Calculated properties

Within PBEsol, stannite Cu2HgGeS4 (I-42m) (+1.12% shear strain between [001] and [110]) is found to have a frequency of the lowest Γ-point optical mode (negative values denote imaginary frequencies) of 44.65 1/cm.

Within r2SCAN, TiO3 (R-3c) (on the lattice of IrO3) is found to have a spin polarization ratio near the Fermi energy of -99.99 %.

Within optB88-vdW, NbSn2S3Se3 (P3m1) (pressurized to 2 GPa) is found to have a near-Fermi-level density of states (DOS, window half-width ≈ 0.2 eV) of 0.317 states/eV per atom.

Within PBEsol, CdZnAg2Au4 (I4/mmm) (remark: doubtful: the cell and its end members may not have kept one structure) is found to have an Au2AgZn–Au2AgCd mixing energy (P4/mmm endmembers as reference) of 18.61 meV per atom.

Within PET-OMat-S (machine-learned potential), Nb2Ta2CN (P3m1) (under biaxial strain of +1% in the (11-20) plane) is found to have a frequency of the lowest Γ-point optical mode (negative values denote imaginary frequencies) of 50.11 1/cm.

Within optPBE-vdW, Nb4SiGe3Se4 (I-42m) is found to have a volume per atom of 19.9 A^3/atom.

Within r2SCAN, SnZnRhRu (F-43m) is found to have a volume per atom of 14.9 A^3/atom.

In3SbSe2 (Fmmm) was studied in HSE06, where its theoretical energy gap equals 0.00 eV.

Within PET-OMAD-S (machine-learned potential), InPdRuMg (F-43m) (remark: without LO-TO splitting) is found to have a highest-frequency Γ mode without LO–TO splitting of 277 1/cm.

Zn2Sn2SSe3 (R3m) was studied in r2SCAN, where its harmonic mean of the directional hole effective masses equals 0.651 m₀.

HfV3N4 (I4/mmm) was studied in RPA@r2SCAN, where its heat of formation equals -1.20 eV atom⁻¹.

Ti2Pt2NiCuAl2 (P-4m2) (-3% uniaxial strain along [001]) was studied in LDA, where its near-Fermi-level density of states (DOS, window half-width ≈ 0.2 eV) equals 0.645 states/eV per atom.